Task: estimate the r²SCAN result for an O vacancy with added NH near the interface of amorphous Al2O3 on amorphous In3GaZn2O8 (0.4 Å into the amorphous In3GaZn2O8 from interface 1) (remark: one site in one model; one charge is only metastable; the glass itself may hold the carrier; includes a wider rearrangement of the stack; the same calculation in HSE06 missed its lab check).
Answer: (+4/+3) charge transition level above the VBM of amorphous In<sub>3</sub>GaZn<sub>2</sub>O<sub>8</sub> -0.31 eV

Q: What does r²SCAN give for substitutional Mg on an In site near the amorphous HfO<sub>2</sub>/amorphous In<sub>3</sub>GaZn<sub>2</sub>O<sub>8</sub> interface (d<sub>int</sub> = 3.2 Å (in a-In<sub>3</sub>GaZn<sub>2</sub>O<sub>8</sub>, from interface #1)) (remark: one site in one model; a metastable level in HSE06; the glass itself may hold the carrier; the same calculation in HSE06 missed its lab check)?
A: The (+1/0) charge transition level above the VBM of amorphous In<sub>3</sub>GaZn<sub>2</sub>O<sub>8</sub> is 0.35 eV.